Within GGA-PBEsol, TaNb₃As₄O₄ (space group Cm) is found to have a heat of formation of -1.10 eV per atom.